AlInS3 (C2/m) by rVV10 -> electron effective mass 0.22 electron masses
Se6SnTiZr (R3) by DFT (LDA) (remark: doubtful: it includes the strain energy of another functional's geometry) -> formation energy -0.86 eV per atom